{"compound": "HfO2 (hafnium oxide)", "space_group": "Pca21, #29", "system": "N_O center, O site in a shell of 3 Hf, mean radius 2.10 Å, charge states +2 and +1 with net moments of 1 μB and 0 μB respectively, the +1 state being metastable", "method": "DFT-r2SCAN", "remark": "such barriers missed their lab check, and real ones can be far lower", "classical capture barrier from the configuration-coordinate curves (electron capture at charge +2) [eV]": 1.60, "Marcus capture barrier (electron capture at charge +2) [eV]": 1.32, "Marcus capture barrier (hole capture at charge +1) [eV]": 0.00}